Calculations on one triplet O2 molecule in amorphous-phase MgAl2O4 (at one cell's bottleneck, in a ring of 5 Al and 5 O atoms, centred 1.21 Å from the nearest atom of the undisturbed glass, closest contact O to Al 2.15 Å) with r²SCAN+rVV10 (remark: a learned potential made the glass; bonds of the glass change; the search can miss sites where the gas takes an electron or reacts; for the intact gas, which may also react with the glass; the gas is partly an ion, which semilocal DFT favours; a lower path may be missing) yield a length of the diffusive jump over the energy barrier of 2.8 Å, a net displacement of the most displaced host atom in the barrier-crossing event of 0.8 Å, a hopping barrier for that one jump from its shallower minimum, using coarser settings of 0.23 eV and a barrier height of that single hop above the lower of its two minima, at coarser numerical settings of 0.56 eV.
Calculations on an O atom (neighbours In at 2.03 Å (which has 5 O), In at 2.13 Å (5 O), In at 2.20 Å (6 O); 2.76 Å from the defect) at an O vacancy (charge +2; the missing O was bonded to 1 In and 1 Ga; nearest metals In at 2.3 Å, Zn at 2.9 Å, Ga at 3.1 Å, In at 3.2 Å and In at 3.3 Å) in amorphous InGaZnO4 (cooled at 3 K/ps) with HSE06 on r²SCAN geometries (remark: such values missed their lab check; a learned potential made the glass; includes a lasting rearrangement of the glass) yield a nuclear quadrupole coupling constant C_Q of ¹⁷O of 4.87 MHz and a η (EFG) of 0.63.
Calculations on gaseous PdF(acac) (name: (acetylacetonato)fluoropalladium) with ωB97M-V without VV10//ωB97X-D3(BJ) yield a molecular dipole moment of 6.29 D.
With DD-PBE0 on HSE06 geometries, we obtain for C on Al's site next to Ge on Al's site in α-Al2O3 [R-3c] (charge -1, spin 1/2, about C3 symmetry, nucleus: Ge with 3 O at 1.89 Å and 1 C at 1.91 Å, part of the defect and with the most spin) (remark: this charge is never the stable one; the isotropic part lacks core polarization) an a_iso(⁷³Ge) of -896 MHz and a ⁷³Ge axial hyperfine parameter b (defined by A∥ = a + 2b) of -21.1 MHz.
Calculations on a Zn atom (bonded to 4 O; 3.99 Å from the defect) at an O vacancy (charge +2; the missing O was bonded to 1 In and 2 Ga; nearest metals Ga at 2.1 Å, Ga at 2.2 Å, In at 2.8 Å, In at 3.4 Å and In at 3.5 Å) in amorphous In-Ga-Zn oxide (In:Ga:Zn = 3:1:1) with r²SCAN (remark: not checked against measurements; a learned potential made the glass; without the cell's charged background, about 0.2 eV higher per unit of positive charge; with the core hole its sign may differ) yield a Zn 1s binding energy shift in the initial-state approximation, relative to the Zn mean in the pristine film of -0.15 eV and a Zn 1s BE shift (initial state only, same atom, defective minus pristine) of 0.21 eV.
Calculations on an O atom (bonded to 2 In, 1 Ga and 1 Zn; to 2 In and 1 Zn without the defect; 2.85 Å from the defect) at interstitial H (charge +1; as a hydroxyl; nearest metals Zn at 2.4 Å, Zn at 2.5 Å, In at 2.5 Å, Ga at 2.7 Å and In at 2.7 Å) in amorphous In-Ga-Zn-O (In:Ga:Zn = 2:1:3) with r²SCAN (remark: such values missed their lab check; a learned potential made the glass; includes a lasting rearrangement of the glass) yield a nuclear quadrupole coupling constant C_Q of ¹⁷O of -2.33 MHz and a η (EFG) of 0.72.
With r²SCAN on HSE06 geometries, we obtain for Zn in an interstitial position in Ge (at the measured lattice, charge +1, spin 1/2, about Td symmetry, nucleus: Ge with 4 Ge at 2.44 to 2.45 Å, 8.5 Å from the atom with the most spin, mean of 12 alike) (remark: probably depends on the cell's size; the isotropic part lacks core polarization) an a_iso(⁷³Ge) of -2.05 MHz and a ⁷³Ge axial hyperfine parameter b (defined by A∥ = a + 2b) of -0.09 MHz.
Calculations on the 15 non-hydroxyl O atoms (those within 4 Å of the defect) at two interstitial H from a split H2 (charge 0; as one H on metal and a hydroxyl; the metals nearest to either H are In at 1.7 Å, Ga at 2.5 Å, In at 2.7 Å, In at 2.8 Å and In at 3.0 Å) in amorphous indium-gallium oxide (2:1 In:Ga) with r²SCAN (remark: not checked against measurements; a learned potential made the glass) yield an average O 1s XPS binding-energy shift (initial-state approximation, referenced to the same atoms without the defect) of -0.05 eV.
With r²SCAN-D4/SMD//B3LYP-D4, we obtain for the aqueous Zr(OH)3-OZr(OH)3 + HF reaction (Zr–O cleavage, ZrO2 cluster model) (microsolvated by 4 extra waters, 1 mol/L etchant, metal binds the entering ligand first) (remark: this method missed its lab check; the metal has fewer neighbors than in many solids, so may react far more easily than its film; the metal may hold too few waters; ωB97M-V's barriers on metals are below measured ones; forms with a further bridge, which can be much lower, were left out) a Gibbs free energy barrier at 25 °C (largest rise from the reactants or any preceding minimum) of 46.6 kJ mol⁻¹ and a log10(k_Eyring/s⁻¹) per bond at 25 °C with 1 mol/L etchant of 4.6.
With GGA-PBEsol, we obtain for the band of the Zr-O stretch of O bonded to Hf and Zr (mixed with the antisymmetric Zr-O stretch of O bonded to Hf and three Zr; one mode per cell) at the reacting site before the step O-H* + O-HfCl3* → (O)2HfCl2* + HCl (earlier: HfCl4 binds at O-H and loses Cl as HCl) on OH-terminated monoclinic ZrO2(-111) (4.5 bridging OH nm⁻²) (1.3 nm² per periodic cell) a mean bond length ⟨r⟩ of the stretching bonds of 2.004 Å.
With HSE06 on r²SCAN geometries, we obtain for a Zn atom (bonded to 4 O; 3.97 Å from the defect) at an O vacancy (charge 0; the missing O was bonded to 4 In; nearest metals In at 1.8 Å, In at 1.9 Å, In at 1.9 Å, In at 3.6 Å and In at 3.7 Å) in amorphous In-Ga-Zn-O (In:Ga:Zn = 5:1:3) (remark: such values missed their lab check; a learned potential made the glass) a C_Q(⁶⁷Zn) of 15.5 MHz.
Calculations on the reaction Ru(CH2CHCHCH2)(PhEt)* + O* → Ru(cyclo[C(CHCH3)CHCHCHCHCH])(CH2CHCHCH2)* + OH* on Ru(0001) (PhEt: ethylbenzene) with optB88-vdW//rev-vdW-DF2 (remark: the same calculation in rev-vdW-DF2 missed its lab check; a bond is so stretched that an adsorbate may be little more than its pieces; the barrier may be too low, as DFT didn't follow the whole path; the barrier may be far too high, as the path may not begin at the reactant's lowest pose) yield a barrier height from the separately adsorbed reactants of 1.69 eV.
With r²SCAN+rVV10 on rev-vdW-DF2 geometries, we obtain for an ordered monolayer of the thiol C6H5F9S (R-SH → RS* + ½ H2, R = 1H,1H,2H,2H-perfluorohexyl) on bare RuAl(110) (2.28 molecules per nm², 2 per cell) (remark: not checked against measurements; r2SCAN+rVV10's magnetism here may be an artefact) an average reaction energy per adsorbate (uncoated surface and gas as reference, negative = favourable) of -2.71 eV and a work function of the bare surface of 4.82 eV.
Calculations on an In atom (bonded to 5 O; 3.26 Å from the defect) at an O vacancy holding one H (charge -1; as H on metal; the missing O was bonded to 1 In and 2 Zn; nearest metals Zn at 1.8 Å, Zn at 2.0 Å, In at 2.1 Å, In at 3.3 Å and Ga at 3.4 Å) in amorphous In-Ga-Zn-O (In:Ga:Zn = 3:1:2) with LAK on r²SCAN geometries (remark: such values missed their lab check, which had only other elements; a learned potential made the glass; it may ionize in a larger cell; metals trap two of the electrons, and in HSE06 such forms are almost never as stable as charge +1) yield an indium-115 quadrupolar coupling C_Q of -178 MHz.
Calculations on C on O's site next to Ta on Hf's site in monoclinic HfO2 [P21/c] (charge -2, spin 1/2, on the O site with 4 Hf at a mean 2.20 Å, about C1 symmetry, nucleus: O with 2 Hf at 2.03 to 2.11 Å and 1 Ta at 2.08 Å, 2.08 Å from the atom with the most spin) with DD-PBE0 on HSE06 geometries yield an isotropic hyperfine parameter a for ¹⁷O of 4.31 MHz, an axial component of the ¹⁷O hyperfine tensor, (A∥ − A_iso)/2 of -2.88 MHz, a ¹⁷O quadrupole coupling constant of -1.65 MHz and an atomic spin population (Voronoi partitioning) of 0.043 electrons.
With r²SCAN, we obtain for Zn on In's site with added H near the interface of amorphous HfO2 on amorphous In2O3 (3.1 Å into the amorphous In2O3 from interface 1) (remark: one site in one model; includes a wider rearrangement of the stack; its depth differs with its charge; not checked against measurements) an Eb(H) referenced to H interstitial 4.9 Å inside a-In2O3, bound > 0, EF = midgap of a-In2O3 of 0.34 eV.
With HISS, we obtain for the molecular O2 interstitial defect in amorphous GaZnO (Ga/Zn = 5/1) (remark: a learned potential made the glass; not checked against measurements, and a related check on crystals missed) a site-to-site spread (1σ) in the 0/-2 transition level for sites next to voids of 0.13 eV, a site-to-site spread (1σ) in the 0/-1 transition level for sites next to voids of 0.19 eV and a site-to-site spread (1σ) in the -1/-2 transition level for sites next to voids of 0.15 eV.
Calculations on thermal ALD of NiSi on Ni/Si-terminated NiSi(111) from Ni(Me-amd)2, then SiH3N(CH3)2 (doses: 10 Pa for 2 s then 100 Pa for 10 s, with 5 s purges, Me-amd: N,N'-dimethylacetamidinate) with a mean-field microkinetic model on optB88-vdW//rev-vdW-DF2 (worse than guessing on published processes) (remark: this model missed its lab check; growth from the precursor alone may be false; the precursor already loosens a ligand as it lands; the model has no sink for the precursor's carbon, so any that stays limits growth; saturation is unsure, as dense layers rebuild the surface; self-limited growth, off the film's composition, with solid Si3N4 favoured; not yet steady; growth that counts as self-limited may still rise with the dose) yield a net growth per cycle (GPC) of Ni at 300 °C of 7.3 atoms/nm² and a net growth per cycle (GPC) of Si at 300 °C of 15 atoms/nm².
With optB88-vdW on rev-vdW-DF2 geometries, we obtain for an ordered monolayer of the thiol C8H18S (R-SH → RS* + ½ H2, R = octyl) on adsorbate-free W(110) surface (remark: not checked against measurements; a small difference, which magnifies errors) a reaction energy per additional molecule as coverage goes from 3.54 to 4.04 nm⁻² (negative if favourable) of -2.4 eV.
With RPBE, we obtain for a lone Ag ad-atom on Al(110) (remark: the same calculation in r2SCAN+rVV10 missed its lab check on barriers) a hopping barrier along the easiest diffusion direction of 0.409 eV, a hopping diffusion barrier E_hop along the next-easiest direction after the easiest of 0.625 eV and a surface exchange barrier of 0.366 eV.
With DD-PBE0 on r²SCAN geometries, we obtain for interstitial Co in amorphous GeO2 (net charge +3, Fermi energy at midgap, cell average over ground-state sites) (remark: not checked against measurements; a learned potential made the glass; an electronic state is unsure; this method may prefer other sites) a solution energy relative to a free cobalt atom of -1.89 eV.
With CCSD(T)//ωB97X-D3(BJ), we obtain for the gas-phase dissociative electron attachment e⁻ + SnCl2(SMe2) → SnCl2⁻ + Me2S (remark: not checked against measurements) a thermochemical onset at 0 K of -0.75 eV.
Calculations on Cu_Ga near the a-Al2O3/a-InGa3Zn2O8 interface (0.4 Å from interface 1 in a-InGa3Zn2O8, coordinated by 4 O) with HSE (remark: one site in one model; shallow levels aren't counted; includes a wider rearrangement of the stack; a broken-symmetry spin state; its depth differs with its charge) yield a stable charge state at the VBM of amorphous InGa3Zn2O8 of 4 e and a stable charge state with the Fermi level at the conduction band minimum of a-InGa3Zn2O8 of -2 e.
With LAK ΔSCF on r²SCAN geometries, we obtain for a Ta atom (bonded to 1 N at 1.88 Å and 4 O at 1.90 to 2.04 Å; bonded to the added N; 3.8 Å into the amorphous Ta2O5 from the electrode's outer plane) at N on O's site (2.0 Å into the amorphous Ta2O5 from the electrode's outer plane) in a stack of amorphous Ta2O5 film with TiN(001) top and bottom electrodes and 5.2 × 10¹⁴ cm⁻² of extra oxygen (remark: atoms' shifts narrowly missed their lab check; one small model of the interface; the shift's zero is unsure by a few tenths of an eV) a Ta 4f binding energy shift with respect to the average in defect-free amorphous Ta2O5 at 3–5.5 Å from the metal of -0.77 eV.
With RPBE//r²SCAN+rVV10, we obtain for the reaction C2H4(g) → C2H4* (addition to dangling bonds; one C atom bonds to each site) at two top atoms that face each other across a trough (bare C and bare C) on otherwise H-passivated C(110) diamond surface (in-plane supercell area 1.07 nm²) (remark: not checked against measurements) a pre-reaction adsorption energy, negative when bound of 0.20 eV and an energy of the product relative to the separated reactants of -2.46 eV.
With r²SCAN+rVV10//rev-vdW-DF2, we obtain for AlI3 adsorbed on Al/Cu-terminated η2-CuAl(001) (axes b < c < a) (remark: the same calculation in rev-vdW-DF2 missed its lab check on binding energies) a free energy of adsorption with harmonic vibrational contributions at 200 °C and 10 Pa of -1.26 eV, a free energy of adsorption with harmonic vibrational contributions at 300 °C and 10 Pa of -0.99 eV and a free energy of adsorption with harmonic vibrational contributions at 400 °C and 10 Pa of -0.73 eV.
With B2GP-PLYP-D3(BJ)//ωB97X-D3(BJ), we obtain for gaseous W(CO)5(py) (name: pentacarbonyl(pyridine)tungsten) (remark: not checked against measurements) an IE_v of 7.47 eV, an adiabatic ionization potential of 7.35 eV, an electron affinity at the fixed neutral geometry of 0.45 eV, an AEA of 0.77 eV and a VDE of the anion of 0.81 eV.
Calculations on the transition state of the gas-phase silylation Pt(acac)2 + SiH2Cl2 → Pt(SiHCl2)(acac) + Hacac (singlet path, step 1 of 2; Hacac: acetylacetone (enol), acac: acetylacetonate) with ωB97X-D3(BJ) yield a d(H–O) for the bond formed by the reaction of 2.43 Å and a H-O Mayer bond order (bond formed by the reaction) of 0.00.
With TASK, we obtain for an O vacancy near the SiO2/Al0.25Ga0.75N interface, polar faces of Al0.25Ga0.75N (1.0 Å deep in a-SiO2 beyond interface no. 1 (metal-polar Al0.25Ga0.75N(0001)), 1 Al and 1 Si around the site) (remark: one site in one model; shallow levels aren't counted; includes a wider rearrangement of the stack) an equilibrium trap charge state with the Fermi level at Ev of Al0.25Ga0.75N of 2 e and a stable charge state for the Fermi level at the Al0.25Ga0.75N conduction band minimum of 0.00 e.
Calculations on Ta in an interstitial position in Ti2CN [I41/amd, #141] (ordered alloy) with optB86b-vdW on r²SCAN geometries (remark: not checked against measurements; it pushes an atom of Ti off its site) yield a solution energy of Ta relative to bulk Ta of 8.74 eV.
Calculations on the gas-phase dissociation Cu(Me-amd)2⁻ (rearranged) → Cu(Me-amd) + Me-amd⁻ (Me-amd: N,N'-dimethylacetamidinato) with ωB97M-V//ωB97X-D3(BJ) (remark: not checked against measurements; the double hybrid and the other functionals disagree) yield an E_diss at 0 K of 3.00 eV.
Calculations on the metathesis reaction GeH2(CH2CH3)2 + Zn(C2H5)2 → GeH(CH2CH3)3 + ZnH(C2H5) in the gas phase with transition-state theory with Eckart tunneling on PBE0-D3(BJ)//ωB97X-D3(BJ) (remark: not checked against measurements) yield a base-10 logarithm of the limiting high-pressure rate constant k∞ in cm³ molecule⁻¹ s⁻¹ at 100 °C of -33.5, a base-10 logarithm of the limiting high-pressure rate constant k∞ in cm³ molecule⁻¹ s⁻¹ at 200 °C of -29.8, a base-10 logarithm of the limiting high-pressure rate constant k∞ in cm³ molecule⁻¹ s⁻¹ at 300 °C of -27.4 and a base-10 logarithm of the limiting high-pressure rate constant k∞ in cm³ molecule⁻¹ s⁻¹ at 400 °C of -25.7.